| compound | space group | functional | remark | result |
|---|---|---|---|---|
| Li6USe6 | R-3m, rhombohedral | r²SCAN+rVV10 | - | minimum lithium–selenium bond distance d_min 2.55 Å; minimum uranium–selenium bond distance d_min 2.69 Å |
| Mg2CoGa3 | Cmcm, orthorhombic | DFT-r2SCAN | - | V/N 15.6 Å³ per atom |
| CaMo2O4 | Fd-3m, cubic | r²SCAN+U | - | largest sphere-integrated spin magnetic moment 1.77 Bohr magnetons; min E(other magnetic orders) − min E(altermagnetic orders) -0.6 meV per magnetic atom |
| La2TiCuAs2O2 | P-4m2, tetragonal | DFT-r2SCAN | - | d(log moment)/d(log volume) 1.85; B 83.1 GPa |
| Cs3GaTe4 | Imm2, orthorhombic | r²SCAN+rVV10 | - | V/N 47.3 Å³ per atom |
| MoMn4Ir | F-43m, cubic | DFT-r2SCAN | - | avg. Bader vol. (Mo) 14.7 Å³; avg. Bader vol. (Mn) 10.6 Å³; avg. Bader vol. (Ir) 19.3 Å³ |
| K2CaInSb2 | Ibam, orthorhombic | r²SCAN+rVV10 | - | (ρλ)_max (worst transport axis) 518 ×10⁻¹⁶ Ω m² |
| ZrCu5Al7 | Imm2 | DFT-r2SCAN | - | Fermi-level density of states 0.22 per eV per atom |
| BaGa2UCl8 | Pmmm, orthorhombic | r²SCAN+rVV10 | - | density-of-states mass of conduction electrons 7.6 m₀; NC (300 K) 5.3e+20 cm⁻³; energy difference from the first conduction band to the next with the same spin 0.00 eV; absolute energy difference between the majority- and minority-spin conduction band edges 0.96 eV; mh 1.7 m₀; valence band DOS mass 1.1 m₀ |
| ordered Mg0.2Zn0.8Rh | P4/mmm, tetragonal | DFT-r2SCAN | - | Im ε_inter at ħω = 3 eV 11; Im ε_inter at ħω = 5 eV 4.5 |
| Y5ScS6 | C2/m, monoclinic | DFT-r2SCAN | - | optical dielectric constant (real part, 633 nm) -7.1; imaginary part of the dielectric constant at a wavelength of 633 nm 2.0 |
| Ca2Ga3Al4Ge | P-4m2 | DFT-r2SCAN | - | lightness in the CIE L*a*b* color space 81; a* coordinate in CIELAB color space 0.00; yellowness (b*) -3; CIELAB chroma C* 3 |
| C4H6N6O5 | P2_1, monoclinic | r²SCAN+rVV10 shifted to the HSE06 gap | - | absorption threshold for vertical transitions at α = 1 μm⁻¹ 3.35 eV; calculated E_onset − Eg 0.00 eV; absorption threshold for vertical transitions at α = 10 μm⁻¹ 3.38 eV; linear absorption coefficient (direct transitions, 589 nm) 0.00 per μm; ideal solar cell efficiency for a 0.5 μm thick absorber with direct absorption only 1.9 % |
| C36H38N4O2 | C2, monoclinic | r²SCAN+rVV10 | - | effective mass of electrons along the crystallographic a axis 1.8 m₀; electron m* (∥ b) 4.4 m₀; me* (⊥ ab) 21 m₀ |
| Sm5O4(SeO3)2Cl3 | C2/m, monoclinic | DFT-HSE06 | 4f levels left out | calculated smallest direct gap 5.37 eV |
| La5GaSn2 | I4/mcm, tetragonal | DFT-r2SCAN | - | d(log moment)/d(log volume) 1.65; B 39.3 GPa |